Computed values

We ran r2SCAN+rVV10 on AlRbF₄ (P6̄2m) and found that its maximum acousto-optic figure of merit M2 for longitudinal waves is 1.46 10⁻¹⁵ s³/kg, its maximum Brillouin figure of merit n⁷p²/(ρv) is 37.1 10⁻⁹ m² s/kg, its pressure coefficient of the mean refractive index is 7.18 10⁻³ per GPa and its max. stress optical coefficient (SOC) is 0.76 per TPa. When CuAlSeS (Cc) is calculated with r2SCAN+rVV10, the maximum acousto-optic figure of merit M2 for longitudinal waves is 3.50 10⁻¹⁵ s³/kg, the maximum Brillouin figure of merit n⁷p²/(ρv) is 194.7 10⁻⁹ m² s/kg, the pressure coefficient of the mean refractive index is 1.67 10⁻³ per GPa and the max. stress optical coefficient (SOC) is 24.9 per TPa. We ran r2SCAN+rVV10 on InYO₃ (P6₃cm) and found that its maximum acousto-optic figure of merit M2 for longitudinal waves is 0.62 10⁻¹⁵ s³/kg, its maximum Brillouin figure of merit n⁷p²/(ρv) is 8.8 10⁻⁹ m² s/kg, its pressure coefficient of the mean refractive index is -1.22 10⁻³ per GPa and its max. stress optical coefficient (SOC) is 3.58 per TPa. We ran r2SCAN+rVV10 on TaBiO₄ (I4₁/amd) and found that its maximum acousto-optic figure of merit M2 for longitudinal waves is 1.95 10⁻¹⁵ s³/kg, its maximum Brillouin figure of merit n⁷p²/(ρv) is 79.0 10⁻⁹ m² s/kg, its pressure coefficient of the mean refractive index is 1.47 10⁻³ per GPa and its max. stress optical coefficient (SOC) is 27.89 per TPa.